Computed values

According to PBEsol, a (010)-oriented Na3H2I surface (Immm) (9.4 Å slab) has a VBM depth below vacuum of 4.85 eV. According to optB88-vdW, Ge substituting for Sn (Ge_Sn) in NiAs-type PtSn (25% Ge doping) has a density of electronic states g(E) within roughly 0.4 eV on either side of the Fermi level of 0.395 states/eV per atom.